formula; space group; method; DOS(EF) (with SOC) [per eV per atom]; cohesion energy calculated with SO coupling [eV/atom]
ZrPtZn; Cmcm; r2SCAN; 0.50; 4.98